Computed values

Sr2AlBiO6 (I4/m), (100) surface, 8.3 Å film / r2SCAN+rVV10 / EA: 5.5 eV